Computed values

Mg3CdO4 (Cmmm) by r2SCAN meta-GGA -> ΔEf -2.47 eV per atom
monoclinic Ge4S5Se3 (Pm) by r2SCAN+D3(BJ) -> ΔEf -0.28 eV per atom